First-principles data

[PBEsol] VCo2 (space group Fd-3m): Poisson's ratio (Hill average) = 0.288, longitudinal speed of sound in a polycrystal = 7.160 km/s, transverse speed of sound in a polycrystal = 3.908 km/s, elastic Debye temperature = 583.1 K
[LDA+U] MgO (space group Fm-3m): Poisson's ratio (Hill average) = 0.192, longitudinal speed of sound in a polycrystal = 9.804 km/s, transverse speed of sound in a polycrystal = 6.052 km/s, elastic Debye temperature = 955.2 K [experiment: Poisson's ratio = 0.175, longitudinal speed of sound = 9.7 km/s (periclase, 298 K, isotropic aggregate (VRH)), transverse speed of sound = 6.04 km/s (rock salt, polycrystal), Debye temperature = 946 K (periclase, single crystal)]